Simulation summary

Formula  Symmetry  System  Theory  Remark  Surface energy [J/m2]
(100)-oriented tetragonal Mg₂Ir₂Si surface  P4/mbm, #127  6.1 Å film  r²SCAN  -  1.93
(101̄0)-oriented rhombohedral ZnRhF₆ surface  R3̄, #148  5.8 Å film  PBEsol  -  0.32
(100)-oriented tetragonal LuAg₄ surface  I4/m, #87  9.9 Å film  BEEF-vdW  doubtful: it includes the strain energy of another functional's geometry  1.17
ZrCo2Al  Fm-3m  (110) surface, 10.6 Å film  PBEsol  -  2.09
(001)-oriented cubic MgV₄S₈ surface  F4̄3m, #216  9.7 Å film  HSE06  doubtful: it includes the strain energy of another functional's geometry  0.23
LiZrPtGa  F-43m  (110) surface, 8.9 Å film  HSE06  doubtful: it includes the strain energy of another functional's geometry  1.81
(010)-oriented monoclinic Pt₃Cu₇ surface  C2/m, #12  7.5 Å film  optPBE-vdW  doubtful: it includes the strain energy of another functional's geometry  1.71
(112̄0)-oriented rhombohedral Ni₃Ag₃Sn₂ surface  R3̄m, #166  10.9 Å film  PBEsol  -  1.10
(100)-oriented orthorhombic Nb₅Sn surface  Cmmm, #65  4.6 Å film  MACE-MPA-0 (machine-learned potential)  -  1.84
Ge11C  C2  (100) surface, 12.2 Å film  r²SCAN  -  0.77
(101̄1)-oriented rhombohedral CoCu₆ surface  R3̄m, #166  10.8 Å film  PET-OMat-S (machine-learned potential)  -  1.69
(100)-oriented monoclinic La₂Ag₂O₅ surface  C2/m, #12  12.3 Å film  SevenNet-0 (machine-learned potential)  -  0.48
(112̄0)-oriented hexagonal VNiGa surface  P6̄m2, #187  6.1 Å film  HSE03  doubtful: it includes the strain energy of another functional's geometry  2.20
(100)-oriented monoclinic Mo₂Rh₂Pt₅ surface  C2/m, #12  12.4 Å film  HSE06  doubtful: it includes the strain energy of another functional's geometry  2.31
NiAs-type BaO  P63/mmc  (11-20) surface, 15.0 Å film  rigid-ion Morse (force field)  -  0.97
(110)-oriented tetragonal Hf₂ZrNi surface  P4/mmm, #123  4.5 Å film  PBEsol  -  1.75